HfCuAuIn (F-43m)
functional: r2SCAN meta-GGA
V/N: 17.7 Å^3/atom